Calculated properties

## amorphous InGaZnO4, O atom (neighbours Ga at 1.93 Å (which has 5 O), Zn at 1.95 Å (4 O), In at 2.13 Å (6 O), Zn at 2.27 Å (5 O); 2.52 Å from the defect) at interstitial H (charge 0; as H on metal; nearest metals Zn at 1.8 Å, Ga at 2.5 Å, Ga at 2.6 Å, Ga at 2.8 Å and Zn at 2.9 Å)
HSE06 on r2SCAN geometries results
remark: a learned potential made the glass; the structure isn't a minimum in HSE06; this form is never the stable one in HSE06
isotropic ¹⁷O hyperfine coupling: -30.8 MHz
principal ¹⁷O hyperfine value (smallest in size): -17.5 MHz
principal ¹⁷O hyperfine value (middle in size): -17.9 MHz
principal ¹⁷O hyperfine value (largest in size): -57.1 MHz